FeMoO₄Cl (space group P4/nmm) by r²SCAN+U → bulk modulus 36 GPa
Sr₂InReO₆ (space group P2₁/c) by DFT (r2SCAN) → other spins edge below the valence band top 2.58 eV, other spins edge above the conduction band bottom 0.80 eV